Computed values

Formula & Symmetry & Functional & Remark & Mixing energy relative to ZrSiO4 and ZrGeO4 in the I41/amd structure [meV/atom] \\
\hline
Zr2SiGeO8 & #119 & LAK & doubtful: it includes the strain energy of another functional's geometry & 8.807 \\